Calculated properties

Formula & Symmetry & System & Functional & Remark & Result \\
\hline
C2H4 adsorbed on Si(100)-(2×1) with one NH2 and one H per dimer, all NH2 on the same side of the row & - & coverage 0.85 per nm², intact & ωB97M-V//r2SCAN+rVV10 & not checked against measurements; at best metastable, as a reacted form is lower in r2SCAN+rVV10 & E_ad (negative values indicate attraction to the surface) -0.22 eV \\
CC(O)CHC(C)O on Mo(111) & - & - & rev-vdW-DF2 & - & minimum bond length from adsorbed-species carbon to surface molybdenum 2.14 Å; minimum bond length from adsorbed-species oxygen to surface molybdenum 2.08 Å; maximum C-C bond length within the adsorbate 1.49 Å; C–O bond distance in the adsorbate 1.36 Å; C–H bond distance in the adsorbate 1.09 Å \\
gas-phase fragmentation of SiHFBr⁺ to H⁺ and neutral SiFBr & - & - & ωB97M-V//ωB97X-D3(BJ) & not checked against measurements & ΔE of dissociation at 0 K 7.36 eV \\
gaseous CoO(OH)2 & - & name: dihydroxooxocobalt & ωB97M-V//ωB97X-D3(BJ) & - & weight of Co-centered 3d orbitals in the vertical-ionization hole orbital 84 %; weight of Co-centered 4s orbitals in the vertical-ionization hole orbital 9 %; weight of O-centered 2p orbitals in the vertical-ionization hole orbital 7 %; rms radius of the orbital vacated by ionization without geometry relaxation 0.9 Å \\
Sc-doped rutile TiO2 with 2 Sc replacing Ti and 1 O vacancy per 16 formula units & - & lowest arrangement found, stress-free, space group P1 & GGA-PBEsol & not checked against measurements; the rutile cell can't hold a distortion that may lower it & min. optical phonon freq. at Γ (47 atoms/cell, no NAC) 41 cm-1; highest optical phonon frequency at q = 0 (47-atom cell, no non-analytical correction) 832 cm-1 \\
bare Ru(0001) surface & - & (dimethylamino)dimethyl(octyl)silane adsorbed, 1.57 nm² cell & RPBE//r2SCAN+rVV10 & not checked against measurements; crowded by its periodic images & adsorption energy for molecular (undissociated) adsorption, negative if favorable 1.35 eV \\
gas-phase abstraction Ni(dmap)2 + OH → Ni(CH3N(CH3)CH2C(CH3)O)(dmap) + H2O & - & dmap: 1-dimethylamino-2-propoxide & PBE0-D3(BJ)//ωB97X-D3(BJ) & the same calculation in ωB97M-V missed its lab check on transition metals' reaction enthalpies & reaction enthalpy ΔH_r (298 K) -147.4 kJ mol⁻¹ \\
alpha-quartz silicon dioxide & - & As–F complex (As_{Si}–F_{i}), in its lowest form at each charge & DD-r2SCAN & not checked against measurements & relaxation volume in charge state +1 with the Fermi level at the valence band maximum 5.9 Å^3; relaxation volume ΔV_rel of the +1 charge state, Fermi energy at the conduction band edge 26.6 Å^3 \\
the gas-phase reaction Mo(acac)3 → Mo(acac)2 + acac & - & acac: acetylacetonate & ωB97M-V//PBE0-D3(BJ) & not checked against measurements & heat of reaction, ΔH, at 298 K 398.4 kJ mol⁻¹ \\
atomic Co adsorbed on Si-terminated CoSi2(111) precovered with 16.1 Si per nm² & - & 1.12 nm² cell & rev-vdW-DF2 & - & minimum bond length from adsorbed-species cobalt to surface silicon 2.23 Å \\
*CH3NHCH2 → *CH3NHCH + *H on the Al/Co-terminated CoAl(110) facet & - & - & RPBE//rev-vdW-DF2 & not checked against measurements & ΔE_rxn (species adsorbed separately) -0.29 eV \\
ZnO (wurtzite, P6_3mc) & - & (0001) film at +3% biaxial strain & r2SCAN+rVV10 & not checked against measurements & static relative permittivity ε_r normal to c at constant strain 9.34; low-frequency dielectric constant for E ∥ c, clamped cell 10.43 \\
Cu$_{2}$Al$_{3}$ & P-3m1 & chlorine displaced off-center from the aluminum lattice site, Al site, Wyckoff position 2d & r²SCAN & - & point-defect relaxation volume from a 180-site supercell calculation 12.5 Å^3; minimum interatomic distance between the defect atom and Cu 2.25 Å; displacement of the Cl defect atom from its site center 0.87 Å; Bader charge of the Cl defect atom -0.91 e \\
amorphous HfO2 with 6.7 OH/nm² & - & (cyclopentadienyl)tris(dimethylamido)hafnium adsorbed on a full inhibitor layer of pyrrole (bound by pyrrole + OH* → C4H4N* + H2O; 3.3 per nm²), 1.19 nm² cell, gas at 10 Pa & transition-state theory on HSE06-D3(BJ)//r2SCAN+rVV10 & not checked against measurements; one patch of a glass that a learned potential made; with estimated vibrations & log10 of the equilibrium fractional coverage by the intact molecule at 250 °C, ignoring reactions -5.4 \\
CaIrSi3 & I4mm & r2SCAN structure & r²SCAN & - & areal ballistic conductance for transport normal to the (001) plane 0.517 ×10¹⁵ S/m²; areal ballistic conductance for transport normal to the (100) plane 0.439 ×10¹⁵ S/m²; areal ballistic conductance for transport normal to the (110) plane 0.451 ×10¹⁵ S/m²; areal ballistic conductance for transport normal to the (101) plane 0.468 ×10¹⁵ S/m²; areal ballistic conductance for transport normal to the (111) plane 0.457 ×10¹⁵ S/m² \\
β-Si3N4(0001) with 6.0 NH2 and 6.0 NH per nm² & - & band of the antisymmetric Si-N stretch of NH bonded to two Si (one mode per cell) at the reacting site after the step N-H* + SiMe2(NMe2)2 → N-SiMe(NMe2)2* + CH4, 1.5 nm² cell & GGA-PBEsol & such values missed their lab check in r2SCAN+rVV10; the product may have lower forms & harm. freq. 912 cm-1 \\
NH2/H-terminated AlN(10-10) (one NH2 on each surface Al, one H on each surface N) & - & band of the symmetric C-H stretch of CH3 bonded to C (3 modes per cell) at the reacting site after the step N-H* + Hf(NEtMe)4 → N-Hf(NEtMe)3* + HNEtMe, 0.9 nm² cell & r2SCAN+rVV10 & noisy force constants; the product may have lower forms & intensity-weighted ⟨ν̃_harm⟩ 3012 cm-1; anharmonic wavenumber estimated from a Morse potential 2884 cm-1; vibrational wavenumber in the harmonic approximation with hydrogen exchanged for deuterium 2164 cm-1 \\
Dy-doped rutile TiO2 with 2 Dy replacing Ti and 1 O vacancy per 12 formula units & - & lowest arrangement found, stress-free, space group P1, the ideal rutile cell's axes a ≤ b, single domain at 0 K and fixed strain & DFT-LDA & the same calculation in r2SCAN+rVV10 missed its lab check; the rutile cell is partly reconstructed; the rutile cell can't hold a distortion that may lower it; a very soft mode makes the permittivity uncertain along one axis; functionals disagree over twofold along one direction; the cell is polar, so this may be a frozen ferroelectric's response; undoped rutile TiO2 comes out much too soft & minimum principal static relative permittivity 20.6; middle eigenvalue of ε_static 44.9; static dielectric constant ε_s (largest principal component) 154 \\
elementary step SiCH3(ads) + H(ads) → CH4(ads) + Si(ads) on Co(0001) & - & - & rev-vdW-DF2 & this method missed its lab check & E_act vs. separately adsorbed reactants 2.20 eV \\
Zn/Mo co-substituted wurtzite AlN with cation-site fractions of 12.5% Zn and 4.17% Mo & - & stress-free, one quasi-random Al40Zn6Mo2N48 cell & GGA-PBEsol & not checked against measurements & a 3.148 Å; c-axis lattice parameter 5.018 Å \\
TiP-type zirconium monoarsenide & - & r2SCAN structure & LAK & - & areal ballistic conductance for transport normal to the (0001) plane 0.216 ×10¹⁵ S/m²; areal ballistic conductance for transport normal to the (10-10) plane 0.299 ×10¹⁵ S/m²; areal ballistic conductance for transport normal to the (11-20) plane 0.306 ×10¹⁵ S/m²; areal ballistic conductance for transport normal to the (10-11) plane 0.295 ×10¹⁵ S/m² \\
fluorinated α-Al2O3(0001), with 15.3 bridging F per nm² & - & etch step *AlF3 + HCl(g) → *AlF3-Cl + H (on 1 O) (HCl splitting its H-Cl bond), 1.37 nm² cell & r2SCAN+rVV10 & - & q_TS(O) of the reacting atom (Bader) -1.57 e; q_TS(Al) of the reacting atom (Bader) 2.62 e; q_TS(Cl) of the reacting atom (Bader) -0.61 e; q_TS(H) of the reacting atom (Bader) 0.49 e \\
extra K atom in borosilicate glass with four B to 15 Si & - & charge +1, mean over cells & PBEsol on r2SCAN geometries & not checked against measurements; the glass is a bond-switching model; a lower path may be missing & migration energy barrier to a distance of 10 Å, referenced to the lowest site 0.77 eV \\
AlAuCa & Pnma & r2SCAN structure, axes b < a < c & HSE06 + Boltzmann transport with a constant mean free path & not checked against measurements & [ρ(B) − ρ(0)]/ρ(0) (orbital, B ⊥ J, mean of three axes, Bλ = 100 T nm) 1.8 %; [ρ(B) − ρ(0)]/ρ(0) (orbital, B ⊥ J, mean of three axes, Bλ = 1000 T nm) 44 %; orbital LMR at B × MFP = 100 T nm (mean of three axes) 0.86 %; orbital LMR at B × MFP = 1000 T nm (mean of three axes) 16 % \\
amorphous HfO2 on amorphous InGaZnO4 & - & O atom (bonded to 1 H at 0.99 Å, 1 Zn at 1.99 Å and 1 Hf at 2.10 Å; bonded to the added H; 0.7 Å into the amorphous InGaZnO4 from the interface) at an O vacancy with added H (charge +3; 0.2 Å into the amorphous InGaZnO4 from the interface) in a stack & r2SCAN ΔSCF on HSE06 geometries & atoms' shifts narrowly missed their lab check; one small model of the interface; includes a wider rearrangement of the stack; atoms move off their sites; the passivant doesn't stay bonded at the defect & O 1s core-electron binding energy shift (ΔCEBE), zeroed at the interior average of the amorphous InGaZnO4 film without the defect 0.80 eV \\
4H-silicon carbide & - & B–O complex (B_{C}–O_{i}), 4H polytype, charge +2, spin 1/2, on the quasi-cubic site of C, about Cs symmetry, nucleus: C with 4 Si at 1.85 to 1.90 Å, 2.87 Å from the atom with the most spin, mean of 2 alike & DD-PBE0 on HSE06 geometries & - & isotropic ¹³C hyperfine coupling constant 4.44 MHz; ¹³C anisotropic hyperfine parameter b (A∥ = a + 2b) 4.97 MHz; Voronoi spin population of the atom 0.042 electrons \\
wurtzite AlN with Ca on 8.33% of the cation sites and Hf on 8.33% of the cation sites & - & (0001) film at +1% biaxial strain, one quasi-random Al40Ca4Hf4N48 cell & r2SCAN+rVV10 & - & cell volume normalized per cation site 22.66 Å^3; c/a ratio 1.546; ū (cell-averaged internal parameter) 0.3903; average in-plane stress (positive = tensile, negative = compressive) 3.6 GPa \\
wurtzite ZnO with 66.7% Mg on the cation sublattice & - & stress-free, one quasi-random Mg32Zn16O48 cell, single domain & r2SCAN+rVV10 & - & frozen-ion piezoelectric constant e33 -0.29 C/m²; e33 (internal-strain contribution) 1.95 C/m²; clamped-ion component C33 of the elastic tensor 271 GPa \\
near-interface oxygen vacancy in a-Al2O3/a-In3GaZn2O8 & - & 5.2 Å into the amorphous Al2O3 from interface 1, total charge +1, reaction: H in the O vacancy → the vacancy + H on a nearby anion & r²SCAN & one path at one site in one model; not checked against measurements & forward reaction barrier 3.47 eV; reverse activation energy 1.29 eV; reaction energy (negative = exothermic) 2.18 eV \\
Si3Ge (P-4m2) with As on 12.5% of the Ge sites (1.5×10²¹ cm⁻³) & - & ordered alloy, periodic array of neutral dopants, at the undoped r2SCAN lattice, no spin-orbit coupling & r²SCAN & not checked against measurements; the sampled k-points may miss some valleys & Fermi energy above the conduction band edge for jellium doping of the pure host to the same electron density 0.534 eV \\
amorphous Ga-Zn oxide (Ga:Zn = 5:1) & - & O atom (bonded to 3 Ga at 1.88 to 1.97 Å), defect-free, quenched sample 1 & LAK on r2SCAN geometries & such values missed their lab check; a learned potential made the glass & ¹⁷O quadrupole coupling constant (C_Q) 4.55 MHz \\
iridium interstitial in amorphous Si3N4 & - & charge +1, Fermi level at mid-gap, mean over cells' lowest sites & PBEsol on r2SCAN geometries & not checked against measurements; a learned potential made the glass; the guest binds to a flaw of the glass in some cells; this method may prefer other sites & formation energy in the Ir-rich limit (bulk Ir reference) 2.70 eV; dissolution energy with respect to a free Ir atom -5.67 eV \\